Calculated properties

| Crystal | Case | Theory | Remark | Result |
|---|---|---|---|---|
| α-cristobalite SiO2(101) with 4.9 single silanols per nm² | band of the bend of OH bonded to Si (mixed with the Si-O stretch of OH bonded to Si; motion of the slab's own bonds; the lower in wavenumber of 2 such; one mode per cell) at the reacting site after the step O-SiMe3* + Sn(NMe2)4 → O-Sn(NMe2)3* + SiMe3(NMe2) (earlier: SiMe3(NMe2) binds at O-H and loses NMe2 as HNMe2), 1.6 nm² cell | DFT (PBEsol) | not checked against measurements; the product may have lower forms | IR intensity per cell from the dynamic dipole normal to the surface 13 km/mol |
| baddeleyite-type hafnium oxide | Si–Nb complex (SiHf–NbHf), net spin moment: 1 μB for charge +2, 0 μB for charge +1 | DD-r2SCAN | the same atoms are lower as another defect; the host also self-traps holes; such values missed their lab check | vertical optical ionization energy, hole to the valence band, initial charge state +2 2.44 eV |
| AlH3(N(CH3)3) adsorbed on Mo(110) precovered with 2.3 acac per nm² | 1.75 nm² cell, acac: acetylacetonate | optB88-vdW//rev-vdW-DF2 | the same calculation in rev-vdW-DF2 missed its lab check on clean surfaces; it may split as it lands; the layer has a lower arrangement that the search missed | adsorbate binding energy (negative = attractive) -2.69 eV |
| alpha-alumina | H–Hf complex (H_i–Hf_Al), charge +1, spin 1/2, about C1 symmetry, nucleus: Hf with 1 H at 1.92 Å and 6 O at 1.99 to 2.11 Å, part of the defect, 1.92 Å from the atom with the most spin | r2SCAN on HSE06 geometries | this charge is never the stable one; the isotropic part lacks core polarization | isotropic component of the ¹⁷⁷Hf hyperfine tensor 49.5 MHz; ¹⁷⁷Hf anisotropic hyperfine parameter b (A∥ = a + 2b) 14.9 MHz |